{"formula": "Ge-terminated Si(001)-(2×1), clean apart from the reaction site, with Ge as the top atomic layer", "case": "reaction SiH2Cl* → SiHCl* + H* (decomposition of an adsorbed fragment; the group's H moves to a surface Ge atom that is three or more bonds from its site, and its Si atom bonds to a surface Ge atom that is three or more bonds from its site) at the two atoms of one dimer (Ge-SiH2Cl and Ge-Cl), surface cell area 2.36 nm²", "xc": "HSE06-D3(BJ)//r2SCAN+rVV10", "remark": "r2SCAN+rVV10 missed its lab check on barriers; a lower path may exist; a state with two lone dangling bonds may have a lower, spin-polarized form; other bonds change too", "backward reaction barrier [eV]": 0.87}
{"formula": "β-Ga2O3", "sg": "C2/m", "case": "C on O's site next to Ge on Ga's site, charge -1, on the O site with 4 Ga at 1.87 to 2.07 Å and the Ga site with 4 O at 1.84 to 1.87 Å, atom: Ga with 1 C at 1.95 Å and 5 O at 1.96 to 2.23 Å, 1.9 Å from the defect", "xc": "r2SCAN ΔSCF", "remark": "such values missed their lab check, which had only other elements", "Ga 2p core-level shift relative to the same site in the perfect crystal [eV]": -1.11, "Ga 2p core-level binding energy shift relative to the average over Ga sites in the perfect crystal [eV]": -1.15, "initial-state contribution to the Ga 2p core-level shift relative to the same site in the perfect crystal [eV]": -0.83, "screening contribution to the Ga 2p binding-energy shift with respect to the corresponding site in the pristine crystal [eV]": -0.28}
{"formula": "iPrOH adsorbed on β-Si3N4(0001) with 6.0 F and 6.0 NH per nm²", "case": "not dissociated, surface concentration 0.67E14 cm-2", "xc": "r2SCAN+rVV10", "sum of the net atomic Bader charges over the adsorbate [e]": 0.03, "adsorption-induced change in vacuum level, ΔE_vac [eV]": -0.33}
{"formula": "amorphous In-Ga-Zn oxide (In:Ga:Zn = 2:1:1)", "case": "In atom (bonded to 6 O; 3.06 Å from the defect) at interstitial H (charge +1; as a hydroxyl; nearest metals Zn at 2.4 Å, Ga at 2.5 Å, In at 2.6 Å, In at 2.7 Å and In at 2.7 Å)", "xc": "LAK on r2SCAN geometries", "remark": "such values missed their lab check, which had only other elements; a learned potential made the glass; the sign means little, as η is near 1", "¹¹⁵In C_Q [MHz]": 176}